{"formula": "PdNiGe", "sg": "Amm2", "case": "(010) surface, 5.5 Å film", "xc": "DFT-r2SCAN", "work function [eV]": 4.66}
{"formula": "tetragonal Mn₂CoPd", "sg": "#123", "case": "(110) face, 4.1 Å thick", "xc": "DFT-r2SCAN", "work function [eV]": 4.39}
{"formula": "PtNiSi₂", "case": "thin (110)-oriented layer, thickness t ≈ 9 Å", "xc": "DFT (LDA)", "work function [eV]": 5.10}
{"formula": "TiS2", "sg": "P-3m1", "case": "sheet, 1 layer", "xc": "DFT (LDA)", "work function [eV]": 5.98}